First-principles data

PET-OMat-S (machine-learned potential) run on CoTiN2 (P3m1, No. 156) finished: elastic constant C44 = 28.97 GPa, Poisson's ratio (Hill average) = 0.376, longitudinal speed of sound in a polycrystal = 7.299 km/s, transverse speed of sound in a polycrystal = 3.252 km/s, elastic Debye temperature = 508.7 K
SevenNet-0 (machine-learned potential) run on IrHgS4 (P2/m, No. 10) finished: energy of formation = -0.12 eV per atom